Calculations on trigonal PbHg<sub>2</sub>SSe<sub>2</sub> [P3m1, no. 156] with HSE yield an electron effective mass m* of 0.13 m_0.